DFT results

With r2SCAN shifted to the HSE06 gap, we obtain for Rb3Sm(BO3)2 (space group P-3m1) a n<sub>o</sub>(589 nm) of 1.68 and a real part of the refractive index for E ∥ c at 589 nm of 1.64.